Calculations on substitutional nitrogen on the carbon site (N_C) (site 1 of 4) in Ge11SiC4 (#6) (1 in 8) with hybrid DFT (HSE06) yield a computed gap between filled and empty levels of 0.000 eV.
Calculations on GaCd4P7 (#1) (far pair) with r2SCAN+rVV10 yield a computed gap between filled and empty levels of 0.164 eV.
With HSE06+D3(BJ), we obtain for substitutional sulfur on the bromine site (S_Br) (site 1 of 2) in SbBrCl3 (#1) (1 in 6) a computed gap between filled and empty levels of 1.968 eV, a net spin moment of the cell of 1 μB and a largest spin moment on one atom of 0.659 μB.
Calculations on a neutral Se vacancy (site 4 of 4) in SnPt2S2Se4 (P3m1) (36-atom cell) with rMS-RPBEl yield a computed gap between filled and empty levels of 0.078 eV.